Computed values

m-hafnium oxide, Zr–N defect pair (Zr_Hf–N_i), charge +2, spin 1/2, about C1 symmetry, nucleus: Hf with 7 O at 2.03 to 2.43 Å, 3.28 Å from the atom with the most spin by PBEsol on HSE06 geometries (remark: the isotropic part lacks core polarization) => isotropic hyperfine coupling constant of ¹⁷⁷Hf 13.3 MHz, ¹⁷⁷Hf dipolar HFC A_dip (A∥ = A_iso + 2A_dip) 1.46 MHz